Computed values

Re at the bcc W Σ9 (114)[11̄0] symmetric tilt GB, A = 0.85 nm² per solute by r²SCAN (remark: this method missed its lab check) -> segregation energy from a substitutional site in bulk W (negative if bound) (most stable site) -0.77 eV